Crystal  Space group  System  Theory  Result
SnSi4Ge2C  Pm  -  AM05  average DOS within approximately ±0.2 eV of the Fermi level 0.126 states/eV per atom
Ni3Si  I4/mmm  on the lattice of Ni3Ge  DFT (LDA)  average DOS within approximately ±0.2 eV of the Fermi level 0.690 states/eV per atom; average vF 3.445 10⁵ m/s; maximum atom-resolved spin moment 0.000 μB
W5TiTa4  P4/mmm  -  DFT-r2SCAN  average DOS within approximately ±0.2 eV of the Fermi level 0.896 states/eV per atom
Al2Ta3  P4/mbm  -  vdW-DF-cx  average DOS within approximately ±0.2 eV of the Fermi level 0.317 states/eV per atom
Zn2AuAgZr2  P-6m2  under 2.5 GPa pressure  SOGGA  average DOS within approximately ±0.2 eV of the Fermi level 0.507 states/eV per atom
Nb4AsP3  Pmm2  -4.5% biaxial strain in the (001) plane  DFT (LDA)  average DOS within approximately ±0.2 eV of the Fermi level 0.245 states/eV per atom
ordered Sn0.3Ge0.7  R3m  -  r2SCAN+rVV10  average DOS within approximately ±0.2 eV of the Fermi level 0.087 states/eV per atom
TaNb3AsN3  Pmm2  -  DFT-HSE06  average DOS within approximately ±0.2 eV of the Fermi level 0.283 states/eV per atom
2H-tantalum disulfide  -  (0001) in-plane biaxial strain of -1.5%  rVV10  average DOS within approximately ±0.2 eV of the Fermi level 0.789 states/eV per atom; strain energy per atom 7.058 meV per atom; half-trace of the in-plane stress tensor (compression negative) -3.953 GPa
HfCoNiSi3  R3m  at 6 GPa  DFT-HSE06  average DOS within approximately ±0.2 eV of the Fermi level 0.255 states/eV per atom
ZrNbW2C2  Pm  -  DFT (LDA)  average DOS within approximately ±0.2 eV of the Fermi level 0.398 states/eV per atom
Zn2PdBa  R-3m  (0001) in-plane biaxial strain of +1.2%  DFT-PBEsol  average DOS within approximately ±0.2 eV of the Fermi level 0.592 states/eV per atom; average vF 4.993 10⁵ m/s; strain energy per atom 3.034 meV per atom; half-trace of the in-plane stress tensor (compression negative) 1.762 GPa
ZrIrCoAl  F-43m  -  MN12-SX  average DOS within approximately ±0.2 eV of the Fermi level 0.193 states/eV per atom; electron spin polarization in an energy window around EF 100 %; maximum atom-resolved spin moment 1.629 μB
Ru2AlSi2  P-3m1  -  DFT-HSE06  average DOS within approximately ±0.2 eV of the Fermi level 0.447 states/eV per atom
GeSiC  P3m1  under 3 GPa pressure  DFT-PBEsol  average DOS within approximately ±0.2 eV of the Fermi level 0.217 states/eV per atom
ZnPt2Cu  I-4m2  -  TM  average DOS within approximately ±0.2 eV of the Fermi level 0.626 states/eV per atom; average vF 4.306 10⁵ m/s